Ta4W3Mn (space group P4/mmm) was studied in r2SCAN meta-GGA, where its width of the photon-energy range with hyperbolic dispersion equals 0.00 eV and its interband ε2 averaged over 800–2500 nm equals 32.

ordered Ba0.8Ca0.2Mg (space group P4/mmm) was studied in r2SCAN meta-GGA, where its width of the photon-energy range with hyperbolic dispersion equals 0.00 eV and its interband ε2 averaged over 800–2500 nm equals 23.

Within r2SCAN meta-GGA, Fe2RuGa (space group P4/mmm) is found to have a width of the photon-energy range with hyperbolic dispersion of 0.00 eV and an interband ε2 averaged over 800–2500 nm of 39.

Sc2RuCu (space group P4/mmm) was studied in r2SCAN meta-GGA, where its width of the photon-energy range with hyperbolic dispersion equals 0.00 eV and its interband ε2 averaged over 800–2500 nm equals 21.

Within r2SCAN meta-GGA, BaNi2Ga (space group R-3m) is found to have a width of the photon-energy range with hyperbolic dispersion of 0.00 eV and an interband ε2 averaged over 800–2500 nm of 21.

Ba2Cu2Ga (space group Immm) was studied in r2SCAN meta-GGA, where its width of the photon-energy range with hyperbolic dispersion equals 0.00 eV and its interband ε2 averaged over 800–2500 nm equals 29.

Within r2SCAN meta-GGA, Zn2Ga3Al2 (space group Immm) is found to have a width of the photon-energy range with hyperbolic dispersion of 0.00 eV and an interband ε2 averaged over 800–2500 nm of 85.

CaAg2Ga2 (space group P4/nmm) was studied in r2SCAN meta-GGA, where its width of the photon-energy range with hyperbolic dispersion equals 0.00 eV and its interband ε2 averaged over 800–2500 nm equals 32.

TiMo4 (space group R-3m) was studied in r2SCAN meta-GGA, where its width of the photon-energy range with hyperbolic dispersion equals 0.00 eV and its interband ε2 averaged over 800–2500 nm equals 56.

RuRh2 (space group I4/mmm) was studied in r2SCAN meta-GGA, where its width of the photon-energy range with hyperbolic dispersion equals 0.00 eV and its interband ε2 averaged over 800–2500 nm equals 107.

Within r2SCAN meta-GGA, Sr2Ca3Pd2 (space group C2/m) is found to have a width of the photon-energy range with hyperbolic dispersion of 0.00 eV and an interband ε2 averaged over 800–2500 nm of 36.

Within r2SCAN meta-GGA, Ca6Zn5In (space group Cmmm) is found to have a width of the photon-energy range with hyperbolic dispersion of 0.00 eV and an interband ε2 averaged over 800–2500 nm of 18.

Within r2SCAN meta-GGA, YMgAg4 (space group C2/m) is found to have a width of the photon-energy range with hyperbolic dispersion of 0.00 eV and an interband ε2 averaged over 800–2500 nm of 27.

Within r2SCAN meta-GGA, YCoRuSi2 (space group I-4m2) is found to have a width of the photon-energy range with hyperbolic dispersion of 0.00 eV and an interband ε2 averaged over 800–2500 nm of 21.

CaAg3Sn3 (space group R-3) was studied in r2SCAN meta-GGA, where its width of the photon-energy range with hyperbolic dispersion equals 0.00 eV and its interband ε2 averaged over 800–2500 nm equals 52.

CaGa6Al2 (space group Immm) was studied in r2SCAN meta-GGA, where its width of the photon-energy range with hyperbolic dispersion equals 0.00 eV and its interband ε2 averaged over 800–2500 nm equals 51.

Within r2SCAN meta-GGA, KSrReH9 (space group Pnma) is found to have a width of the photon-energy range with hyperbolic dispersion of 0.16 eV and an interband ε2 averaged over 800–2500 nm of 4.3.

Within r2SCAN meta-GGA, LaAu2Al (space group R-3m) is found to have a width of the photon-energy range with hyperbolic dispersion of 0.00 eV and an interband ε2 averaged over 800–2500 nm of 33.

Within r2SCAN meta-GGA, Ca2AgZn3 (space group Cm) is found to have a width of the photon-energy range with hyperbolic dispersion of 0.00 eV and an interband ε2 averaged over 800–2500 nm of 41.

Within r2SCAN meta-GGA, Ti4SiPN2 (space group P-6m2) is found to have a width of the photon-energy range with hyperbolic dispersion of 0.00 eV and an interband ε2 averaged over 800–2500 nm of 37.

Ca2Rh3CuSn4 (space group P-4m2) was studied in r2SCAN meta-GGA, where its width of the photon-energy range with hyperbolic dispersion equals 0.00 eV and its interband ε2 averaged over 800–2500 nm equals 38.

Within r2SCAN meta-GGA, CaMg6In6 (space group Immm) is found to have a width of the photon-energy range with hyperbolic dispersion of 0.00 eV and an interband ε2 averaged over 800–2500 nm of 66.

Ni4SnAs3 (space group Imm2) was studied in r2SCAN meta-GGA, where its width of the photon-energy range with hyperbolic dispersion equals 0.00 eV and its interband ε2 averaged over 800–2500 nm equals 40.

La3Pd2In3 (space group P-62m) was studied in r2SCAN meta-GGA, where its width of the photon-energy range with hyperbolic dispersion equals 0.00 eV and its interband ε2 averaged over 800–2500 nm equals 38.